Q: What does ωB97M-V//ωB97X-D3(BJ) give for the protonolysis reaction Ga(CH3)3(g) + HBr(g) → Ga(CH3)2Br(g) + CH4(g) (remark: this method missed its lab check on activation energies)?
A: The enthalpy of activation at 298 K (singlet pathway, from separated reactants) is 14.5 kJ/mol.

Q: What does PW6B95-D3(BJ)//ωB97X-D3(BJ) give for the gas-phase oxidative addition of CH3OH to the acetylacetonate complex Rh(C2H4)(acac), yielding RhH(C2H4)(CH3O)(acac) (acac: acetylacetonate) (remark: the same calculation in ωB97M-V missed its lab check on activation energies)?
A: The enthalpy of activation at 298 K (singlet pathway, from separated reactants) is 11.1 kJ/mol.

Task: estimate the r2SCAN-D4//ωB97X-D3(BJ) result for the protonolysis reaction MoF5(g) + N2H4(g) → Mo(NH2NH)F4(g) + HF(g) (remark: the same calculation in ωB97M-V missed its lab check on activation energies; the saddle lies below the separated products).
Answer: Δ‡H at 298 K (doublet PES, referenced to separated reactants) -59.3 kJ/mol

Q: What does ωB97M-V//ωB97X-D3(BJ) give for the protonolysis reaction Si(NH2)(OCH3)3(g) + NH3(g) → Si(NH2)2(OCH3)2(g) + CH3OH(g) (remark: this method missed its lab check on activation energies)?
A: The enthalpy of activation at 298 K (singlet pathway, from separated reactants) is 103.2 kJ/mol.

Q: What does CCSD(T)//ωB97X-D3(BJ) give for the gas-phase ligand exchange GaH2(CH3) + AlH3 → GaH3 + AlH2(CH3) (remark: not checked against measurements; the saddle lies below the separated products; its basis overbinds saddles with such heavy atoms, so the barrier is probably too low)?
A: The enthalpy of activation at 298 K (singlet pathway, from separated reactants) is -44.7 kJ/mol.

Q: What does r2SCAN-D4//ωB97X-D3(BJ) give for the gas-phase reaction Ru(C2H5)Cp(CO)2 + SiCl(OSiH3)3 → Ru(C2H5)Cl(CO)2 + Si(OSiH3)3(cyclo[CHCHCHCHCH]) (second reactant: a molecular model of a chloride; surface modeled: silica) (remark: not checked against measurements)?
A: The enthalpy of activation at 298 K (singlet pathway, from separated reactants) is 201.4 kJ/mol.

Task: estimate the PBE0-D3(BJ)//ωB97X-D3(BJ) result for the gas-phase protolysis NbH3Cp2 + HCOOH → NbH2(HCOO)Cp2 + H2 (remark: the same calculation in ωB97M-V missed its lab check on activation energies).
Answer: enthalpy of activation at 298 K (singlet pathway, from separated reactants) 91.1 kJ/mol

Task: estimate the PW6B95-D3(BJ)//ωB97X-D3(BJ) result for the gas-phase abstraction Mo((CH3)3CN)2Cl2 + OH → Mo(CH3C(CH2)(CH3)N)((CH3)3CN)Cl2 + H2O (remark: the same calculation in ωB97M-V missed its lab check on activation energies).
Answer: Δ‡H at 298 K (doublet PES, referenced to separated reactants) -18.2 kJ/mol

Task: estimate the PBE0-D3(BJ)//ωB97X-D3(BJ) result for the gas-phase protolysis Pt(CH3)2(cod) + CH3SH → Pt(CH3S)(CH3)(cod) + CH4 (cod: 1,5-cyclooctadiene) (remark: the same calculation in ωB97M-V missed its lab check on activation energies).
Answer: enthalpy of activation at 298 K (singlet pathway, from separated reactants) 85.2 kJ/mol

Q: What does ωB97M-V//ωB97X-D3(BJ) give for the protolytic cleavage of a ligand from InF3 by CH3C(O)OH yielding In(CH3C(O)O)F2 and HF in the gas phase (remark: this method missed its lab check on activation energies; the saddle lies below the separated products)?
A: The enthalpy of activation at 298 K (singlet pathway, from separated reactants) is -98.2 kJ/mol.

Task: estimate the PBE0-D3(BJ)//ωB97X-D3(BJ) result for the gas-phase protolysis MoI4 + HN(CH3)2 → Mo(N(CH3)2)I3 + HI (remark: the same calculation in ωB97M-V missed its lab check on activation energies; the saddle lies below the separated products).
Answer: 298 K activation enthalpy for the triplet channel measured from the separated-reactant asymptote 19.3 kJ/mol

Q: What does ωB97M-V//ωB97X-D3(BJ) give for the gas-phase reaction Rh(Me-amd)(CO)2 + O → Rh(CH3NC(CH2)NCH3)(CO)2 + OH (Me-amd: N,N'-dimethylacetamidinate) (remark: this method missed its lab check on activation energies; the saddle lies below the separated products)?
A: The 298 K activation enthalpy for the triplet channel measured from the separated-reactant asymptote is -30.5 kJ/mol.